First-principles data

Within LDA, the point defect O$_{\mathrm{i}}$ (q = 0) in trigonal intermetallic CuAl$_{5}$ in P$\bar{3}$m1, No. 164 (supercell of 24 atoms) is found to have a density of states within about 0.4 eV of the Fermi level of 0.340 states/eV per atom.
The point defect Si$_{\mathrm{C}}$ (q = 0) in rhombohedral CGeSi$_{3}$ in R$\bar{3}$m, No. 166 (supercell of 40 atoms) was studied in GFN1-xTB (tight binding), where its density of states within about 0.4 eV of the Fermi level equals 0.098 states/eV per atom.
CaYAuGe in F-43m was studied in r2SCAN, where its density of states within about 0.4 eV of the Fermi level equals 0.303 states/eV per atom.
The point defect V$_{\mathrm{Pd}}$ (q = 0) in orthorhombic intermetallic RuPdGaAl in Pmmm, No. 47 (supercell of 32 atoms) was studied in HSE06, where its density of states within about 0.4 eV of the Fermi level equals 0.205 states/eV per atom.
Within mBEEF, the point defect V$_{\mathrm{Pt}}$ (q = 0) (site 2 of 4) in trigonal Pt$_{4}$SSe$_{2}$Te$_{5}$ in P3m1, No. 156 (supercell of 36 atoms) (remark: doubtful: the average over energy may be far from the value at the Fermi level itself, and can even change the other way) is found to have a density of states within about 0.4 eV of the Fermi level of 0.330 states/eV per atom.
Hf2NiCu3Al2 in P3m1 was studied in PBEsol, where its density of states within about 0.4 eV of the Fermi level equals 0.434 states/eV per atom.
P substituting for B in RuB2 in Pmmn (1 in 16) was studied in BEEF-vdW, where its density of states within about 0.4 eV of the Fermi level equals 0.289 states/eV per atom.
A neutral Ag vacancy in Pd2AgCu5 in I4/mmm (32-atom cell) was studied in HSE12, where its density of states within about 0.4 eV of the Fermi level equals 0.217 states/eV per atom.